DFT results

Compound	Case	Method	Remark	C-I distance in the transition state (breaking bond) [Å]	Magnitude of the transition state's imaginary frequency (rigid slab) [cm-1]	Net Bader charge on the adsorbate in the transition state [e]	Zero-point correction to the forward barrier [eV]
step CH3CH2I* → C2H5* + I* on COD-precovered Ru(0001) (1.3 COD/nm²)	1.59 nm² cell, cod: 1,5-cyclooctadiene	rev-vdW-DF2	further bonds break past the saddle	2.77	83	-0.16	-0.09